First-principles data

According to PBE0-D3(BJ), the gas-phase reaction Ge(CF3)Cl3 → Ge(CF3)Cl2 + Cl has a length of the Ge-Cl bond to the dissociating ligand before dissociation of 2.115 Å, a sum of Wiberg-Mayer bond orders to the leaving ligand of 0.91, a compliance-based force constant of the bond that breaks of 275 N/m, a Bader charge of the leaving ligand in the reactant of -0.51 e and an electronic dissociation energy to unrelaxed fragments of 384 kJ/mol.
At the HSE06 level, an O vacancy (charge +1; the missing O was bonded to 1 In, 1 Ga and 2 Zn; nearest metals Ga at 1.8 Å, Zn at 2.2 Å, Zn at 2.3 Å, In at 2.5 Å and Zn at 3.5 Å) in amorphous In-Ga-Zn oxide (In:Ga:Zn = 2:1:3) (remark: not checked against measurements; a learned potential made the glass) shows an energy relative to the average of the two neighboring charge states (positive if this form is never stable) of 2.61 eV.
At the r²SCAN ΔSCF on r²SCAN+rVV10 geometries level, an N atom (bonded to 2 C and Si) of intact adsorbed SiH2(NMe2)2 on bare Pnma-NiSi(010) (shortest cell edge along b) (surface coverage 0.89 nm⁻²) (remark: not checked against measurements; the thin slab distorts; the surface is metastable, as it has a lower form; the hole is probably overscreened in this small cell) shows a core-level N 1s binding-energy shift (relative to N bonded to 2 C and Si in gaseous SiH2(NMe2)2, after adding the adsorbate-free surface's work function) of -0.11 eV and a final-state (screening) part of the N 1s shift (relative to N bonded to 2 C and Si in gaseous SiH2(NMe2)2, after adding the adsorbate-free surface's work function) of -1.89 eV.
According to PBEsol, antipolar orthorhombic (Pbca) HfO$_2$ doped with 6.25 cat.% Lu, charge-compensated by oxygen vacancies on 1.56% of the O sites (relaxed lattice parameters and positions (zero stress), one Hf$_{30}$Lu$_2$O$_{63}$ SQS, no configurational averaging) (remark: not checked against measurements) has a calculated energy gap (counting any defect levels) of 3.5 eV.
According to HSE06, aluminum-site lithium in AlN (aluminum nitride) (in the q = -2 charge state) has an on-site force constant of Li along the softest direction of 5.3 eV/Å², a middle eigenvalue of the on-site force-constant matrix of Li of 6.3 eV/Å² and an on-site spring constant k$_{max}$ of lithium in the direction of greatest stiffness of 6.3 eV/Å².
At the ωB97M-V//ωB97X-D3(BJ) level, dissociative electron attachment to gas-phase BI$_2$ yielding I⁻ and BI (remark: not checked against measurements) shows a minimum energy thermochemically required for the reaction at 0 K of -0.94 eV.
At the PBEsol level, interstitial Si in Zr2Si [I4/mcm] (remark: the same calculation in r2SCAN missed its lab check on diffusion in compounds) shows a c-axis migration barrier of 0.44 eV and a defect formation energy plus migration barrier along the c axis, stoichiometric crystal at 300 °C of 4.33 eV.
According to PBE0-D3(BJ)//ωB97X-D3(BJ), the FeF⁻ + CO⁺ ion-pair channel of gas-phase FeF(CO) under electron impact (remark: not checked against measurements) has a minimum energy thermochemically required for the reaction at 0 K of 14.05 eV.